NbSn$_{4}$ (space group I$\bar{4}$2m) by optPBE-vdW -> near-Fermi-level density of states (DOS, window half-width ≈ 0.4 eV) 0.513 states/eV per atom
Sc2MnZn (space group Cmmm), spins 120° spiral by DFT (LDA) -> near-Fermi-level density of states (DOS, window half-width ≈ 0.4 eV) 1.297 states/eV per atom, maximum atom-resolved spin moment 0.962 μB
BaOsPtO$_{6}$ (space group P$\bar{3}$1c) by DFT (r2SCAN) (remark: doubtful: the average over energy may be far from the value at the Fermi level itself, and can even change the other way) -> near-Fermi-level density of states (DOS, window half-width ≈ 0.4 eV) 0.295 states/eV per atom
Mo2Co5NiAl4 (space group I4/mmm) by DFT (r2SCAN) -> near-Fermi-level density of states (DOS, window half-width ≈ 0.4 eV) 0.611 states/eV per atom, G$_{Hill}$ 121.9 GPa, E$_{Hill}$ 308.7 GPa, C11 372.1 GPa, C12 123.3 GPa, C13 177.3 GPa
TaNb$_{2}$Mo$_{13}$ (space group P4/mmm) by LDA (VWN) (remark: doubtful) -> near-Fermi-level density of states (DOS, window half-width ≈ 0.4 eV) 0.501 states/eV per atom
FePd$_{3}$Ni$_{12}$ (space group P4/mmm) by DFT (PBEsol) -> near-Fermi-level density of states (DOS, window half-width ≈ 0.4 eV) 1.326 states/eV per atom, spin polarization ratio near the Fermi energy -58.95 %, maximum atom-resolved spin moment 2.805 μB
Ni2Pd2Au3In2 (space group P-1), P-1 order with 57% unlike pairs by r²SCAN+rVV10 -> near-Fermi-level density of states (DOS, window half-width ≈ 0.4 eV) 0.494 states/eV per atom
TaNb2MoS8 (space group P-6m2), +3% uniaxial strain along [1-100] by MS-B86bl -> near-Fermi-level density of states (DOS, window half-width ≈ 0.4 eV) 0.514 states/eV per atom
RhSn$_{2}$ (space group Pnma), +1.8% shear strain between [001] and [100] by DFT (r2SCAN) -> near-Fermi-level density of states (DOS, window half-width ≈ 0.4 eV) 0.442 states/eV per atom, elastic strain energy 0.933 meV per atom, shearing stress 0.784 GPa
Al$_{3}$Se$_{2}$S (space group C2/m), Immm order by DFT (PBEsol) -> near-Fermi-level density of states (DOS, window half-width ≈ 0.4 eV) 0.398 states/eV per atom
Be$_{5}$Fe (space group F$\bar{4}$3m), spins alternating (111) planes by mTASK -> near-Fermi-level density of states (DOS, window half-width ≈ 0.4 eV) 0.337 states/eV per atom, maximum atom-resolved spin moment 2.501 μB
Sc$_{5}$Co$_{4}$Sb (space group P4/mmm), spins ferromagnetic by hybrid DFT (HSE06) -> near-Fermi-level density of states (DOS, window half-width ≈ 0.4 eV) 0.328 states/eV per atom, spin polarization ratio near the Fermi energy 8.09 %, maximum atom-resolved spin moment 1.457 μB
Mn3Co4Ni5 (space group Pmm2) by DFT (LDA) -> near-Fermi-level density of states (DOS, window half-width ≈ 0.4 eV) 1.469 states/eV per atom, spin polarization ratio near the Fermi energy 32.64 %, maximum atom-resolved spin moment 2.483 μB
Eu2Au10AlGa (space group P-4m2), on the lattice of Ca2Au10AlGa by DFT (r2SCAN) -> near-Fermi-level density of states (DOS, window half-width ≈ 0.4 eV) 1.124 states/eV per atom, spin polarization ratio near the Fermi energy 71.95 %, maximum atom-resolved spin moment 6.455 μB
GeSi4C7 (space group Amm2) by DFT (r2SCAN) -> near-Fermi-level density of states (DOS, window half-width ≈ 0.4 eV) 0.191 states/eV per atom
SrPt$_{2}$Zn$_{3}$ (space group C2/m) by vdW-DF-C09 -> near-Fermi-level density of states (DOS, window half-width ≈ 0.4 eV) 0.354 states/eV per atom
MnFePtCo (space group Imm2), -2.4% uniaxial strain along [100] by DFT (LDA) -> near-Fermi-level density of states (DOS, window half-width ≈ 0.4 eV) 1.444 states/eV per atom, maximum atom-resolved spin moment 2.095 μB
Fe2Pt2Pd5 (space group C2/m), spins alternating (110) planes by DFT (PBEsol) -> near-Fermi-level density of states (DOS, window half-width ≈ 0.4 eV) 1.104 states/eV per atom, maximum atom-resolved spin moment 3.102 μB, energy relative to the ferromagnetically initialized state 114.8 meV per Fe atom
RhPb$_{2}$ (space group Fddd), on the lattice of RhIn2 by DFT (r2SCAN) -> near-Fermi-level density of states (DOS, window half-width ≈ 0.4 eV) 0.488 states/eV per atom
ordered Zr$_{0.5}$Ti$_{0.5}$Si$_{2}$ (space group P$\bar{1}$), +3% shear strain between [100] and [010] by DFT (PBEsol) -> near-Fermi-level density of states (DOS, window half-width ≈ 0.4 eV) 0.299 states/eV per atom, elastic strain energy 3.923 meV per atom, shearing stress 2.740 GPa
SnTiVN4 (space group Cmc21) by HISS -> near-Fermi-level density of states (DOS, window half-width ≈ 0.4 eV) 0.108 states/eV per atom
NbMoAs$_{4}$ (space group P2/m), +1.5% shear strain between [010] and [001] by HSE12s -> near-Fermi-level density of states (DOS, window half-width ≈ 0.4 eV) 0.248 states/eV per atom, elastic strain energy 1.522 meV per atom, shearing stress 1.912 GPa
MnFe$_{11}$Ir$_{4}$ (space group Pm$\bar{3}$m), +0.8% biaxial strain in the (001) plane by DFT (r2SCAN) -> near-Fermi-level density of states (DOS, window half-width ≈ 0.4 eV) 0.573 states/eV per atom, spin polarization ratio near the Fermi energy -38.69 %, maximum atom-resolved spin moment 3.559 μB, elastic strain energy 1.284 meV per atom, half-trace of the in-plane stress tensor (compression negative) 1.950 GPa
SrIn$_{6}$Zn$_{4}$ (space group P$\bar{6}$m2) by vdW-DF-C09 (remark: doubtful) -> near-Fermi-level density of states (DOS, window half-width ≈ 0.4 eV) 0.399 states/eV per atom